Simulation summary

Formula  Space group  System  Functional  Remark  Lowest optical phonon at the zone centre (negative if imaginary) [cm⁻¹]
WS2  P63/mmc  -  LDA+SOC  -  28.12
Ba₃Zr₂SnO₉  #123  -  rigid-ion Morse (force field)  -  79.83
Mn₂PtNi₅  #65  -  MACE-MPA-0 (machine-learned potential)  -  127.6
HfO₂  #137  uniaxially strained by -2% along [001]  PET-OMat-S (machine-learned potential)  -  70.01
GdFeCoGe₂  #119  -  SevenNet-l3i5 (machine-learned potential)  -  106.7
RhRuZn₂  #225  -  PBE  -  134.6
Pt3CoSiGe3  Pm  -  PET-OMat-S (machine-learned potential)  -  52.26
Ga₅AlP₄As₂  #8  -  GFN1-xTB (tight binding)  -  63.35
NbS₂  #166  -  r2SCAN+rVV10  -  218.4
SnGeBi2Sb2Se8  P2  -  MACE-MPA-0 (machine-learned potential)  -  -110.6
ZrPtNi₂Si₄  #6  -  SevenNet-l3i5 (machine-learned potential)  doubtful: it relaxed to a cell whose proportions differ from the given one's by over 8%  46.87
LaGa₂  #191  -  PBEsol  -  61.60
cubic SrTiO₃  #221  at 8 GPa  PBE  doubtful  56.15
Ce₂YO₃  #164  -  PBEsol  -  117.8
AlCu  #59  +1.2% (010) biaxial strain  PBE  -  118.6
SbAlNP  #156  at the lattice parameters of GaAlNP  PET-OMat-S (machine-learned potential)  -  89.46